First-principles data

With HSE, we obtain for wurtzite AlN with compensating vacancies on 4.17% of the cation sites and compensating vacancies on 4.17% of the N sites (stress-free, Al46N46 cell, single domain) a stiffness matrix element C11 of 349 GPa, a stiffness matrix element C12 of 131 GPa, a stiffness matrix element C13 of 99 GPa, a stiffness matrix element C33 of 305 GPa and a stiffness matrix element C44 of 105 GPa. With DFT-LDA, we obtain for polar Pca2₁ Hf0.5Zr0.5O2 containing Sb on 12.5% of cation sites together with compensating O-site vacancies on 3.12% of O sites (stress-free, one quasi-random Hf14Zr14Sb4O62 cell, single domain, axis 1 the long one and 3 along the polarization as counted from fluorite) (remark: not checked against measurements) a stiffness matrix element C11 of 325 GPa, a stiffness matrix element C22 of 334 GPa, a stiffness matrix element C33 of 337 GPa, a stiffness matrix element C23 of 122 GPa, a stiffness matrix element C13 of 112 GPa and a stiffness matrix element C12 of 137 GPa. Calculations on wurtzite Ga0.75Sc0.25N with In on 2.08% of the cation sites (stress-free, one quasi-random Ga35Sc12InN48 cell, single domain) with r2SCAN+rVV10 (remark: not checked against measurements) yield a stiffness matrix element C11 of 298 GPa, a stiffness matrix element C12 of 141 GPa, a stiffness matrix element C13 of 120 GPa, a stiffness matrix element C33 of 268 GPa and a stiffness matrix element C44 of 80 GPa. With HSE, we obtain for BeO (wurtzite), Mg content 25% of cation sites (stress-free, one quasi-random Be36Mg12O48 cell, single domain) (remark: not checked against measurements) a stiffness matrix element C11 of 333 GPa, a stiffness matrix element C12 of 127 GPa, a stiffness matrix element C13 of 118 GPa, a stiffness matrix element C33 of 315 GPa and a stiffness matrix element C44 of 107 GPa.